DFT results

- SiH₃Cl* on TiSi₂(131) (C54 phase, Si/Ti termination, cell with a < b < c): detailed balance with unit sticking on r2SCAN+rVV10//rev-vdW-DF2 (remark: the same calculation in rev-vdW-DF2 missed its lab check on binding energies; some starts fell apart, so it may be short-lived) log10(kd/s⁻¹) for desorption at 200 °C -0.4, log10(kd/s⁻¹) for desorption at 300 °C 2.5, log10(kd/s⁻¹) for desorption at 400 °C 4.5
- the aqueous equilibrium [CrCl(H2O)5]²⁺ ⇌ [CrCl(OH)(H2O)4]⁺ + H⁺: r2SCAN-D4/SMD//B3LYP-D4 with 12 explicit outer waters (remark: the same calculation in ωB97M-V/SMD missed its lab check; the method's mean absolute error on like measurements is 2.6 log units) pK_a at 25 °C 1.9
- CH₂NH adsorbed on the Ru (101̄1) facet: rev-vdW-DF2 (remark: this method missed its lab check) adsorption energy (negative values indicate binding) -2.44 eV, formation energy referenced to gas-phase CH₄, NH₃ and H₂ -0.03 eV
- Si(111):H (1 H per top Si), etch step (*Si)SiHCl2 + HF(g) → *SiH + SiHCl2F(g) (HF breaking the last Si-Si back bond), 1.15 nm² cell: r2SCAN+rVV10 (remark: its k-points omit Γ, so the gap may be too wide) computed thin-slab energy gap before the reaction step, taking surface states into account 1.43 eV, computed Eg of the thin slab at the TS, surface states included 1.44 eV, computed gap between the highest occupied and lowest unoccupied levels of the thin slab, surface states included, after the step and loss of any gaseous product 1.43 eV
- InGaZnO₄ (amorphous, low density, 5.24 g/cm³), O atom (bonded to 2 In and 2 Zn at 1.95 to 2.26 Å), defect-free, quenched sample 8: HSE06 on r2SCAN geometries (remark: such values missed their lab check; a learned potential made the glass) ¹⁷O C_Q -1.53 MHz
- Y/Ta co-doped tetragonal Hf₀.₅Zr₀.₅O₂ (P42/nmc) with 6.25% Y and 6.25% Ta on the cation sites, clamped to the polar phase's (001) plane at 0% biaxial strain, in its own lowest orientation, one quasi-random Hf14Zr14Y2Ta2O64 cell: HSE06 on r2SCAN+rVV10 geometries (remark: not checked against measurements) computed band gap Eg (counting any defect levels) 5.56 eV
- pristine W(110), reaction Hf(NO3)4 → HfN4O12* (with its ring open) at a full inhibitor layer of acetylacetone (enol) (bound by Hacac → C5H7O2* + ½ H2; 2.7 per nm²), less one molecule per cell,, 1.48 nm² cell, gas at 10 Pa: transition-state theory on rev-vdW-DF2//r2SCAN+rVV10 (remark: not checked against measurements; an upper limit; its electronic state is in doubt; other bonds change too; with estimated vibrations) base-10 logarithm of the per-site net rate in s⁻¹ at 150 °C, assuming no competing reactions 4.1, base-10 logarithm of the per-site net rate in s⁻¹ at 250 °C, assuming no competing reactions 4.0, base-10 logarithm of the per-site net rate in s⁻¹ at 350 °C, assuming no competing reactions 4.0
- Cu2O(100) with 5.6 bridging OH per nm² (a model of copper's native oxide), reaction O-H* + AlMe2(OiPr) → O-AlMe(OiPr)* + CH4 (AlMe2(OiPr) = isopropoxodimethylaluminium), 1.43 nm² cell: r2SCAN+rVV10 (remark: not checked against measurements) reaction energy from the separated reactants to the adsorbed products -2.48 eV, net reaction energy with reactants and products at infinite separation -2.25 eV, overall reaction energy, separated reactants to separated products (annealed surface) -2.62 eV, by-product desorption energy 0.23 eV
- reaction chain-C6* → 2 CCC* on Al/Co-terminated CoAl(110), chain-C6: a chain of bare carbon atoms: harmonic transition-state theory on RPBE//rev-vdW-DF2 200 °C forward rate constant, log10(k/s⁻¹) -6.5, 300 °C forward rate constant, log10(k/s⁻¹) -3.3, 400 °C forward rate constant, log10(k/s⁻¹) -1.1
- CHCHCCCH/CoSi(100) with mixed Co/Si termination: optB88-vdW//rev-vdW-DF2 (remark: the same calculation in rev-vdW-DF2 missed its lab check) E_f (vs. CH₄(g), H₂(g)) 6.37 eV
- Cu₂Mo₃Se₄ [P1̄, No. 2], r2SCAN structure, axes a < b < c: LAK + Boltzmann transport with a constant relaxation time (remark: the same calculation in r2SCAN missed its lab check on Hall coefficients for a constant mean free path; the mean Hall coefficient's sign depends on the scattering that is assumed; so anisotropic that a polycrystal's value can lie far from the mean) directional mean of the ordinary Hall coefficient for ωcτ ≪ 1 at 295 K (RH < 0 for electrons) -18.2 ×10⁻¹⁰ m³/C
- amorphous In-Ga-Zn oxide (In:Ga:Zn = 10:1:1), O atom (bonded to 4 In at 2.22 to 2.29 Å), defect-free, quenched sample 3: r²SCAN (remark: such values missed their lab check; a learned potential made the glass) ¹⁷O C_Q -2.77 MHz, EFG tensor asymmetry 0.65
- gas-phase reaction SiCl3(NEt2) → SiCl2(NEt2) + Cl: PBE0-D3(BJ) Si-L bond length in the reactant (L = leaving ligand, bound through Cl) 2.049 angstrom, overall Wiberg-Mayer bond order between the leaving ligand and the rest of the complex 0.85, inverse compliance constant of the breaking bond 269 N/m, Bader charge of the leaving ligand in the reactant -0.77 e, unrelaxed electronic dissociation energy 460 kJ mol⁻¹
- OH-terminated amorphous Al₂O₃ (7.2 OH nm⁻²), reaction MoCl5 → MoCl4* + Cl* at a full inhibitor layer of 1-octanethiol (bound by OctSH + OH* → C8H17S* + H2O; 4.5 per nm²), 1.11 nm² cell, gas at 10 Pa: transition-state theory on optB88-vdW//r2SCAN+rVV10 (remark: not checked against measurements; from a constrained structure, not a true saddle; one patch of a glass that a learned potential made; the final products' energy is unknown; the slab has a lower form; with estimated vibrations) base-10 logarithm of the per-site net rate in s⁻¹ at 250 °C, assuming no competing reactions -26.2, base-10 logarithm of the per-site net rate in s⁻¹ at 400 °C, assuming no competing reactions -20.9, base-10 logarithm of the per-site net rate in s⁻¹ at 550 °C, assuming no competing reactions -17.5
- clean Si-Co-Si trilayer-terminated CoSi₂(111), O atom (in OH; bonded to H, and to Si of the surface) of reacted acetic acid (split into C2H3O (on Co and Si) and OH (on Si)), coverage 0.91 per nm²: PBEsol ΔSCF on r2SCAN+rVV10 geometries (remark: not checked against measurements; other products may be lower) O 1s BE shift (adsorbate-free surface WF added, ref. O bound to H and C in AcOH gas) -3.65 eV
- Heusler LuPd2In [Fm-3m], r2SCAN structure: LAK specific Sharvin conductance, (001) plane 0.699 ×10¹⁵ S/m², specific Sharvin conductance, (110) plane 0.745 ×10¹⁵ S/m², specific Sharvin conductance, (111) plane 0.789 ×10¹⁵ S/m²
- V_O + H near the interface of a-Al₂O₃ on a-SiO₂, 0.6 Å into the amorphous Al2O3 from interface 1: HSE06 (remark: one site in one model; not checked against measurements) binding energy of H relative to a free H atom (positive if bound), charge state 0 before and after binding 1.30 eV
- vacancy-compensated Zr-doped zinc-blende AlN (Zr on 18.8% and vacancies on 6.25% of cation sites), stress-free, one quasi-random Al36Zr9N48 cell: LDA (remark: not checked against measurements) unit-cell parameter a 4.442 angstrom
- H/Co(0001) (θ = 1 ML, fcc hollows), reaction HfCl4 → HfCl3* + Cl*, 0.84 nm² cell, gas at 10 Pa: transition-state theory on r2SCAN+rVV10 (remark: this method missed its lab check on sticking probabilities; a higher saddle may lie on the way; another reaction may be faster; the product can fall back, so it assumes a further step that takes 1 s) base-10 logarithm of the per-site net rate in s⁻¹ at 150 °C, assuming no competing reactions -15.2, base-10 logarithm of the per-site net rate in s⁻¹ at 250 °C, assuming no competing reactions -14.8, base-10 logarithm of the per-site net rate in s⁻¹ at 350 °C, assuming no competing reactions -14.4, base-10 logarithm of the per-site net rate in s⁻¹ at 450 °C, assuming no competing reactions -14.2
- an isolated pair of neutral Sn and La atoms, lowest electronic state found, spin-unrestricted: scalar-relativistic r2SCAN Nα − Nβ at R = 1 Å 1, Nα − Nβ at R = 1.1 Å 1, Nα − Nβ at R = 1.2 Å 1, Nα − Nβ at R = 1.3 Å 1, Nα − Nβ at R = 1.4 Å 1, Nα − Nβ at R = 1.5 Å 1
- clean (1̄11) face of HfO₂ in the monoclinic phase, Cl atom (bonded to Si; Cl-Si 2.12 Å) of intact adsorbed SiCl4, coverage 0.76 per nm²: r2SCAN on r2SCAN+rVV10 geometries (remark: at best metastable, as a reacted form is lower) net Bader charge of the chlorine atom in the ground state -0.72 e, Bader charge on Cl in the core-hole state, including the charge of the hole 0.03 e, Bader electrons gained by the adsorbate upon core-hole creation (overestimates the charge transfer) 0.15
- rock-salt TaC [Fm-3m], (111) top surface, current in that plane and perpendicular to [10-1], single crystal with fully diffuse surfaces: r2SCAN + a Boltzmann size-effect model (remark: not checked against measurements; its bulk resistivity comes from a calculation that missed its lab check; the phonons aren't converged) ρ(295 K) of a square wire, w = h = 5 nm 35.2 μΩ-cm, ρ(295 K) of a square wire, w = h = 10 nm 27.5 μΩ-cm, ρ(295 K) of a square wire, w = h = 20 nm 24.1 μΩ-cm
- 5-layer stack of BN in Ab Ba Cb Bc Cb stacking, sites lettered from the bottom, anions in capitals: HSE06-D3(BJ) on r2SCAN+rVV10 geometries (remark: not checked against measurements) electrostatic potential step Δφ across the slab (vacuum above minus below) -118.7 mV, 2D polarization Pz (+z upward, normal to the layers) -1.051 pC/m
- Pca2₁ Hf₀.₅Zr₀.₅O₂ with 6.25% Gd on cation sites, compensated by vacancies on 1.56% of O sites, (111) film at -2% biaxial strain, one quasi-random Hf15Zr15Gd2O63 cell, single domain, axis 1 the long one and 3 along the polarization as counted from fluorite: LDA (remark: not checked against measurements) piezoelectric stress coefficient e33 -2.13 C/m², piezoelectric stress coefficient e31 -0.60 C/m², piezoelectric stress coefficient e32 -1.68 C/m², piezoelectric stress coefficient e15 -0.02 C/m², piezoelectric stress coefficient e24 0.82 C/m²
- free pair of neutral carbon and lanthanum atoms, lowest electronic state found, head-on collision, by centre-of-mass energy: scalar-relativistic MP2 (remark: not checked against measurements; less sure, as one determinant describes the pair poorly) apsis of the collision at 30 eV 1.120 angstrom, apsis of the collision at 3000 eV 0.280 angstrom
- gas-phase reaction SiMe3(NHEt) → SiMe3(NH2) + C2H4: PBE0-D3(BJ) imaginary frequency of the transition state (absolute value) 942 1/cm, interatomic distance between carbon and hydrogen in the transition state, for the bond that breaks 1.760 angstrom, interatomic distance between nitrogen and carbon in the transition state, for the bond that breaks 1.575 angstrom, d(N-H) of the forming bond in the transition state 1.130 angstrom
- an adlayer of SiCl on Ni-terminated δ-Ni2Si(100) (axes b < a < c), 1.05 nm² cell: rev-vdW-DF2 (remark: not checked against measurements; lies above a mixture of thinner and denser layers in rev-vdW-DF2) adsorbate formation energy, averaged over all adsorbates at 2.9/nm², with respect to SiH₄(g), HCl(g) and H₂(g) -1.89 eV, adsorbate formation energy, averaged over all adsorbates at 3.8/nm², with respect to SiH₄(g), HCl(g) and H₂(g) -1.89 eV
- PtSi [Pnma], Si on Pt's site: PBEsol (remark: the crystal distorts easily, so it may depend on the cell) relaxation volume in a 192-site supercell 3.2 Å³, nearest defect atom–Si distance 2.36 angstrom, Δr(Si), displacement of the defect atom from the site centre 0.24 angstrom, net atomic charge of the Si defect atom from Bader analysis 0.31 e
- Pca2₁ HfO₂ with 3.12% Ca on cation sites, compensated by vacancies on 1.56% of O sites, (111) film at -3% biaxial strain, one quasi-random Hf31CaO63 cell, uniform polarization reversal through the tetragonal structure: r2SCAN+rVV10 (remark: the tetragonal structure is no minimum here, so the path may pass by others) transition-state cell volume normalized per cation site 32.76 Å³, computed band gap Eg (at the transition state) 4.20 eV
- amorphous SiO2 with 4.1 OH per nm², reaction OH* + HexSH → C6H13S* + H2O (HexSH = hexanethiol), 1.45 nm² cell, gas at 10 Pa: transition-state theory on ωB97M-V//r2SCAN+rVV10 (remark: r2SCAN+rVV10 missed its lab check on sticking probabilities; one patch of a glass that a learned potential made; the slab has a lower form) Arrhenius parameter Ea for the rate constant from the adsorbed state at 250 °C 1.65 eV, log10 k_fwd (k_fwd in s⁻¹, adsorbed reactant) at 250 °C -3.6, common logarithm of the rate coefficient for the reverse process (per second) at 250 °C 4.7, log10 γ (γ = reaction probability per collision) at 250 °C -12.5
- free pair of neutral indium and hafnium atoms, lowest electronic state found, relative to the separate atoms: scalar-relativistic CCSD(T) (remark: not checked against measurements; lacks spin-orbit coupling, which matters here) energy relative to the separated atoms at R = 1.1 Å 169.7 eV, energy relative to the separated atoms at R = 1.2 Å 111.9 eV, energy relative to the separated atoms at R = 1.3 Å 74.70 eV, energy relative to the separated atoms at R = 1.4 Å 50.42 eV, energy relative to the separated atoms at R = 1.5 Å 34.29 eV, energy relative to the separated atoms at R = 1.6 Å 23.13 eV
- TiO₂ in its rutile form, (111) film clamped to the lattice of IrO2, space group Cm, the ideal rutile cell's axes a ≤ b: LDA (remark: not checked against measurements; its symmetry isn't settled) cell parameter a 4.514 angstrom, cell length b 4.514 angstrom, c-axis lattice constant 2.956 angstrom, Vf.u. 30.10 Å³, maximum absolute deviation of the lattice angles α, β, γ from 90° 1.9 deg